First-principles data

orthorhombic La3Ag [Imm2, No. 44] by r²SCAN -> real part of the dielectric constant at a wavelength of 633 nm -14, ε2 at 633 nm 18